Q: What does HSEsol give for cubic Rb2Te?
A: The volume is 49.9 Å³/atom.